First-principles data

Calculations on AsO4Sb (P21/m) with r²SCAN+D4 yield a shear modulus of 21 GPa and a Young's modulus of 53 GPa.

With r²SCAN, we obtain for the (511) face of ferroelectric Bi2O9SrTa2 a γ_surf of 1.1 J/m^2.

Calculations on intermetallic Ni3Pt13Cu2 (Cmmm) with r²SCAN yield a shear modulus of 86 GPa and a Young's modulus of 230 GPa.

Calculations on Lu2O5Se2Ti2 (Cmmm) with r²SCAN yield an elongation of the Wulff shape of 1 and a proportion of the equilibrium particle surface occupied by the dominant facet type of 95 %.

Calculations on Nb2Ga2GeSi (Cmcm) with r²SCAN yield an atomic volume of 16 Å3/atom.

Calculations on the (151) face of intermetallic FePd5 (Cmmm) with r²SCAN yield a work function φ of 4.8 eV.

With r²SCAN, we obtain for ordered ZrFeGe0.5Si0.5 (Pmma) a calculated E_g of 0.0 eV.

Measurements on O3SiZn (phase not stated) find a formation enthalpy of -1260 kJ/mol (298 K). With r²SCAN+rVV10, we obtain for O3SiZn (Pnma) a ΔH_f of -2.5 eV atom⁻¹.